## (001)-oriented monoclinic ZrO₂ after surface hydroxylation (7.5 × 10¹⁴ OH/cm² in bridging sites), surface Zr atom (bonded to 6 O, and to O of the adsorbate; 1.0 Å below the adsorbate-free surface's top heavy atom) beside the adsorbed product of the step O-H* + AlMe2(OiPr) → O-AlMe(OiPr)* + CH4, adsorbate coverage of 0.93 per nm²
r2SCAN ΔSCF on r2SCAN+rVV10 geometries results
remark: its lab check passed, but had no case like this; the product may have lower forms; less sure for a transition metal in a compound
Zr 3d5/2 core-level shift with respect to the substrate line: -0.08 eV
Zr 3d5/2 CLS in the initial-state approximation, relative to the substrate peak: -0.24 eV
final-state contribution to the Zr 3d5/2 core-level shift relative to the substrate peak: 0.16 eV

## clean GaAs(110) slab, Zr atom (bonded to 3 N and 5 C, and to As of the surface) of intact adsorbed ZrCp(NMe2)3, adsorbate coverage of 0.74 per nm²
r2SCAN ΔSCF on r2SCAN+rVV10 geometries results
remark: not checked against measurements; less sure for a transition metal in a compound
shift in Zr 3d5/2 binding energy from Zr bonded to 3 N and 5 C in gas-phase ZrCp(NMe2)3: 0.41 eV
initial-state part of the Zr 3d5/2 shift (relative to Zr bonded to 3 N and 5 C in gaseous ZrCp(NMe2)3): 1.72 eV
final-state (screening) part of the Zr 3d5/2 shift (relative to Zr bonded to 3 N and 5 C in gaseous ZrCp(NMe2)3): -1.31 eV

## bare (010) face of beta-Ga₂O₃, Zr atom (in Cl3Zr; bonded to 3 Cl, and to 3 O of the surface) of reacted ZrCl4 (split into Cl3Zr (on Ga and O) and Cl (on Ga)), adsorbate coverage of 0.73 per nm²
r2SCAN ΔSCF on r2SCAN+rVV10 geometries results
remark: not checked against measurements; the surface is metastable, as it has a lower form; other products may be lower; less sure for a transition metal in a compound
Zr 3d5/2 CLS relative to Zr coordinated to 4 Cl in an isolated ZrCl₄ molecule: -1.85 eV
initial-state part of BE(Zr 3d5/2) − BE(3d5/2 of Zr bonded to 4 Cl in ZrCl₄ gas): -0.80 eV
final-state term of ΔBE(Zr 3d5/2) vs. gas-phase ZrCl₄ (reference Zr bonded to 4 Cl): -1.05 eV

## SiO₂(101) (α-cristobalite, single SiOH: 4.9 nm⁻²), Zr atom (in C13H17O4Zr; bonded to O and 6 C, and to O of the surface) of the adsorbed product of the step O-Zr(MeCp)2(OMe)* + O3 → O-Zr(MeCp)(OMe)(MeCpO3)* (earlier: Zr(MeCp)2Me(OMe) binds at O-H and loses Me as CH4), adsorbate coverage of 0.61 per nm²
HSE06 ΔSCF on r2SCAN+rVV10 geometries results
remark: not checked against measurements; the product may have lower forms; less sure for a transition metal in a compound
core-level Zr 3d5/2 binding-energy shift (relative to Zr bonded to O and 11 C in gaseous Zr(MeCp)2Me(OMe)): 1.49 eV